Simulation summary

gaseous C2H3Cl⁻, doublet, in loosely held pieces, anion of: chloroethylene; ωB97X-D3(BJ) (remark: the ion is at best metastable); shortest C-H distance: 1.090 Å; C-C distance: 1.307 Å; shortest C-Cl distance: 3.426 Å